We ran r2SCAN with HSE06 band edges on the Kᵢ defect in ferroelectric orthorhombic HfO₂ (growth conditions chosen to minimise the dopant's formation energy, K chemical potential 0 eV referenced to the element) (remark: a lower state may be missing; not checked against measurements) and found that its defect formation energy at the valence band maximum (q = +1) is 3.01 eV and its formation energy ΔEf with the Fermi level at the center of the bandgap is 6.05 eV.

When the Alᵢ defect in cubic InP (F4̄3m) (growth conditions chosen to minimise the dopant's formation energy, Al chemical potential -0.76 eV referenced to the element) is calculated with r2SCAN+rVV10 with HSE06 band edges (remark: a lower state may be missing; an unsure finite-size correction; not checked against measurements), the defect formation energy at the valence band maximum (q = +3) is 0.45 eV and the formation energy ΔEf with the Fermi level at the center of the bandgap is 2.57 eV.

When the Fᵢ defect in monoclinic Ga₂O₃ (growth conditions chosen to minimise the dopant's formation energy, F chemical potential -2.69 eV referenced to the element) is calculated with r2SCAN with HSE06 band edges (remark: a lower state may be missing; the guest may have taken a host atom's site; not checked against measurements), the defect formation energy at the valence band maximum (q = +2) is 0.38 eV and the defect formation energy at the valence band maximum (q = +1) is 1.36 eV.

We ran r2SCAN with HSE06 band edges on Ni on Zn's site in zinc-blende ZnSe (F-43m) (in the growth that favours it most, with chemical potentials relative to the elements of -0.33 eV for Ni and -1.31 eV for Zn) (remark: not checked against measurements) and found that its defect formation energy at the valence band maximum (q = +1) is 0.18 eV, its defect formation energy at the valence band maximum (q = 0) is 0.46 eV, its defect formation energy at the valence band maximum (q = -1) is 2.29 eV, its defect formation energy at the valence band maximum (q = -2) is 5.49 eV and its formation energy ΔEf with the Fermi level at the center of the bandgap is 0.46 eV.

We ran r2SCAN with HSE06 band edges on Gd on C's site in C (Fd-3m) (in the growth that favours it most, with chemical potentials relative to the elements of -1.3 eV for Gd and 0.12 eV for C) (remark: not converged with the cell's size; the defect may not keep this charge in a larger cell; an unsure finite-size correction; the guest's 4f shell is frozen; not checked against measurements) and found that its defect formation energy at the valence band maximum (q = +3) is 17.82 eV.

When the Pdᵢ defect in baddeleyite (ZrO₂) (growth conditions chosen to minimise the dopant's formation energy, Pd chemical potential 0 eV referenced to the element) is calculated with r2SCAN with HSE06 band edges (remark: a lower state may be missing; an unsure finite-size correction; not checked against measurements), the defect formation energy at the valence band maximum (q = +4) is -3.11 eV and the defect formation energy at the valence band maximum (q = +3) is -2.66 eV.

We ran r2SCAN with HSE06 band edges on Nb on Ge's site in diamond-cubic Ge (Fd-3m) (in the growth that favours it most, with chemical potentials relative to the elements of -0.98 eV for Nb and 0 eV for Ge) (remark: an unsure finite-size correction; not checked against measurements) and found that its defect formation energy at the valence band maximum (q = +1) is 3.87 eV, its defect formation energy at the valence band maximum (q = 0) is 4.06 eV, its defect formation energy at the valence band maximum (q = -1) is 4.56 eV, its defect formation energy at the valence band maximum (q = -2) is 5.21 eV and its formation energy ΔEf with the Fermi level at the center of the bandgap is 4.06 eV.

We ran r2SCAN with HSE06 band edges on the Ruᵢ defect in sinoite (Si₂ON₂) (growth conditions chosen to minimise the dopant's formation energy, Ru chemical potential 0 eV referenced to the element) (remark: a lower state may be missing; not checked against measurements) and found that its defect formation energy at the valence band maximum (q = +1) is 2.12 eV, its defect formation energy at the valence band maximum (q = 0) is 5.55 eV, its defect formation energy at the valence band maximum (q = -1) is 9.57 eV, its defect formation energy at the valence band maximum (q = -2) is 13.85 eV and its formation energy ΔEf with the Fermi level at the center of the bandgap is 5.42 eV.

When the Mg_Zr defect in orthorhombic ZrPbO₃ (under the most favourable growth conditions for the dopant, Δμ_Mg = -4.85 eV and Δμ_Zr = -9.04 eV relative to the elemental phases) is calculated with r2SCAN with HSE06 band edges (remark: not checked against measurements), the defect formation energy at the valence band maximum (q = -2) is 3.47 eV and the formation energy ΔEf with the Fermi level at the center of the bandgap is -0.39 eV.

We ran r2SCAN with HSE06 band edges on the Feᵢ defect in β-MoSi₂ (growth conditions chosen to minimise the dopant's formation energy, Fe chemical potential -0.13 eV referenced to the element) (remark: an unsure finite-size correction; a lower state may be missing; not checked against measurements) and found that its defect formation energy at the valence band maximum (q = -1) is 3.98 eV, its defect formation energy at the valence band maximum (q = -2) is 4.09 eV and its formation energy ΔEf with the Fermi level at the center of the bandgap is 3.55 eV.

When interstitial Ru in wurtzite AlN (P63mc) (with the pure elements as reservoirs) is calculated with HSE06 hybrid DFT (remark: a lower state may be missing; not converged with the cell's size; a hybrid suits this metal reservoir poorly; not checked against measurements), the defect formation energy at the valence band maximum (q = -2) is 17.96 eV.

We ran r2SCAN with HSE06 band edges on the Hᵢ defect in GaInZnO₄ (R3m) (growth conditions chosen to minimise the dopant's formation energy, H chemical potential -0.71 eV referenced to the element) (remark: a lower state may be missing; not checked against measurements) and found that its defect formation energy at the valence band maximum (q = +1) is -1.62 eV and its formation energy ΔEf with the Fermi level at the center of the bandgap is -0.11 eV.

When the B_Ca defect in α-CaF₂ (under the most favourable growth conditions for the dopant, Δμ_B = 0 eV and Δμ_Ca = -4.27 eV relative to the elemental phases) is calculated with r2SCAN with HSE06 band edges (remark: an unsure finite-size correction; not checked against measurements), the defect formation energy at the valence band maximum (q = -3) is 28.38 eV.

We ran r2SCAN+rVV10 with HSE06 band edges on the Sb_W defect in tungstenite (WS₂) (P6₃/mmc) (under the most favourable growth conditions for the dopant, Δμ_Sb = -0.79 eV and Δμ_W = -2.74 eV relative to the elemental phases) (remark: the defect may not keep this charge in a larger cell; not checked against measurements) and found that its defect formation energy at the valence band maximum (q = -3) is 7.66 eV.

When the Siᵢ defect in bixbyite Sc₂O₃ (growth conditions chosen to minimise the dopant's formation energy, Si chemical potential 0 eV referenced to the element) is calculated with r2SCAN with HSE06 band edges (remark: a lower state may be missing; an unsure finite-size correction; not checked against measurements), the defect formation energy at the valence band maximum (q = +4) is -10.20 eV, the defect formation energy at the valence band maximum (q = +3) is -5.80 eV and the formation energy ΔEf with the Fermi level at the center of the bandgap is 1.18 eV.

When the Ge_As defect in B3 AlAs (under the most favourable growth conditions for the dopant, Δμ_Ge = 0 eV and Δμ_As = -1.25 eV relative to the elemental phases) is calculated with r2SCAN with HSE06 band edges (remark: the defect may not keep this charge in a larger cell; not checked against measurements), the defect formation energy at the valence band maximum (q = +2) is 1.23 eV.

When the Ir_Al defect in ordered In₀.₁₂₅Al₀.₈₇₅N (Cm) (ordered alloy, Wyckoff 4b, NN: 4 N, d_avg = 1.90 Å, Δμi = 0 vs. pure elements) is calculated with HSE06 hybrid DFT (remark: a hybrid suits this metal reservoir poorly; not checked against measurements), the defect formation energy at the valence band maximum (q = -2) is 14.04 eV.

We ran r2SCAN+rVV10 with HSE06 band edges on the Cᵢ defect in As₂Se₃ (C2/m) (growth conditions chosen to minimise the dopant's formation energy, C chemical potential 0 eV referenced to the element) (remark: a lower state may be missing; not checked against measurements) and found that its defect formation energy at the valence band maximum (q = +4) is 2.33 eV, its defect formation energy at the valence band maximum (q = +2) is 2.30 eV, its defect formation energy at the valence band maximum (q = +1) is 2.98 eV, its defect formation energy at the valence band maximum (q = 0) is 3.36 eV, its defect formation energy at the valence band maximum (q = -1) is 3.81 eV and its defect formation energy at the valence band maximum (q = -2) is 4.15 eV.

We ran r2SCAN with HSE06 band edges on the Fᵢ defect in zinc-blende BAs (growth conditions chosen to minimise the dopant's formation energy, F chemical potential -3.92 eV referenced to the element) (remark: a lower state may be missing; not checked against measurements) and found that its defect formation energy at the valence band maximum (q = +1) is 4.05 eV, its defect formation energy at the valence band maximum (q = 0) is 4.85 eV, its defect formation energy at the valence band maximum (q = -1) is 5.88 eV and its formation energy ΔEf with the Fermi level at the center of the bandgap is 4.85 eV.

When the Fᵢ defect in ordered Ge₀.₂₅Si₀.₇₅ (P4̄m2) (ordered alloy, under the most favorable growth conditions for the defect, Δμ_F = -4.24 eV relative to the elemental phase) is calculated with r2SCAN with HSE06 band edges (remark: a lower state may be missing; not checked against measurements), the defect formation energy at the valence band maximum (q = +1) is 1.86 eV, the defect formation energy at the valence band maximum (q = -1) is 3.02 eV and the formation energy ΔEf with the Fermi level at the center of the bandgap is 2.33 eV.

We ran r2SCAN with HSE06 band edges on interstitial Ta in wurtzite GaN (P63mc) (in the growth that favours it most, with chemical potentials relative to the elements of -1.4 eV for Ta) (remark: a lower state may be missing; the guest may have taken a host atom's site; not checked against measurements) and found that its defect formation energy at the valence band maximum (q = +2) is 4.89 eV.

When interstitial Cu in zinc-blende GeSi (F-43m) (in the growth that favours it most, with chemical potentials relative to the elements of -0.1 eV for Cu) is calculated with r2SCAN with HSE06 band edges (remark: a lower state may be missing; not checked against measurements), the defect formation energy at the valence band maximum (q = +1) is 1.32 eV, the defect formation energy at the valence band maximum (q = 0) is 2.22 eV and the formation energy ΔEf with the Fermi level at the center of the bandgap is 1.87 eV.

We ran r2SCAN with HSE06 band edges on the Y_Hf defect in ordered Hf₀.₅Zr₀.₅O₂ (P2₁) (ordered alloy, under the most favorable growth conditions for the defect, Δμ_Y = -8.3 eV and Δμ_Hf = -9.21 eV relative to the elemental phases) (remark: not checked against measurements) and found that its defect formation energy at the valence band maximum (q = +1) is 1.30 eV, its defect formation energy at the valence band maximum (q = -1) is 2.61 eV and its formation energy ΔEf with the Fermi level at the center of the bandgap is -0.24 eV.

We ran r2SCAN with HSE06 band edges on Na on Cd's site in zinc-blende CdS (F-43m) (in the growth that favours it most, with chemical potentials relative to the elements of -1.98 eV for Na and -1.54 eV for Cd) (remark: not checked against measurements) and found that its defect formation energy at the valence band maximum (q = +1) is 1.28 eV, its defect formation energy at the valence band maximum (q = 0) is 1.41 eV, its defect formation energy at the valence band maximum (q = -1) is 1.82 eV and its formation energy ΔEf with the Fermi level at the center of the bandgap is 0.77 eV.